Calculated properties

crystal	space group	method	remark	ω_max(Γ) [cm^-1]
Na5Sn2	R-3m	r2SCAN meta-GGA	without LO-TO splitting	182
Zr4N3	C2/m	r2SCAN meta-GGA	without LO-TO splitting	533
As4CdGe2Zn	I-4	r2SCAN meta-GGA	without LO-TO splitting	267
YPS	Pnma	r2SCAN meta-GGA	without LO-TO splitting	420
Ba2InIrO6	C2/m	r2SCAN meta-GGA	has imaginary modes; without LO-TO splitting	769
CsH5N2	Pnma	r2SCAN meta-GGA	without LO-TO splitting	3490
BaMg2Sb2	I4/mmm	r²SCAN+rVV10	without LO-TO splitting	271
Ba3SrCa2Mo2O12	P-4m2	r2SCAN meta-GGA	has imaginary modes; without LO-TO splitting	823
Cl4Y	C2/m	r²SCAN+rVV10	without LO-TO splitting	534
Y3MnInS7	P63	r2SCAN meta-GGA	without LO-TO splitting	379
O8SiSn6	P63mc	r2SCAN meta-GGA	has imaginary modes; without LO-TO splitting	870
Cd4HgS5	R3m	r²SCAN+rVV10	without LO-TO splitting	299
B4Ca2Rh5	Fmmm	r2SCAN meta-GGA	without LO-TO splitting	724
Cu2HfSe3	C2/m	r2SCAN meta-GGA	without LO-TO splitting	245
CuF6Ge	P-1	r2SCAN meta-GGA	without LO-TO splitting	658
Ga10O20PdSr3	C2/m	r2SCAN meta-GGA	without LO-TO splitting	823
Ir3Y5	P4/ncc	r2SCAN meta-GGA	without LO-TO splitting	228
Br5Rb3Zn	Pnma	r²SCAN+rVV10	without LO-TO splitting	239
Eu2HoO6Ta	P21/c	r2SCAN meta-GGA	without LO-TO splitting	760
FFeMoO4	P4/nmm	r²SCAN+U	has imaginary modes; without LO-TO splitting	978
O8P2VZr	C2/m	r²SCAN+U	without LO-TO splitting	1222
CaFe2F10	Pc	r²SCAN+U	without LO-TO splitting	754
O8P2Rb3Sc	P-3m1	r2SCAN meta-GGA	has imaginary modes; without LO-TO splitting	1139
As4Ba2MgZn	I-4m2	r²SCAN+rVV10	has imaginary modes; without LO-TO splitting	316
MgHgSeS	R3m	r²SCAN+rVV10	without LO-TO splitting	318
O5S2Y2Zr2	I4/mmm	r2SCAN meta-GGA	has imaginary modes; without LO-TO splitting	834
AsGaInP	R3m	r²SCAN+rVV10	without LO-TO splitting	325
As2CuGa3Se2	P-4m2	r2SCAN meta-GGA	without LO-TO splitting	277
Fe4Al3Si	P4/mmm	r2SCAN meta-GGA	without LO-TO splitting	399
Bi6O12W	R-3	r²SCAN+rVV10	without LO-TO splitting	814
Au2Ti	I4/mmm	r2SCAN meta-GGA	has imaginary modes; without LO-TO splitting	221
Cl2O6Sr	Fdd2	r2SCAN meta-GGA	has imaginary modes; without LO-TO splitting	1033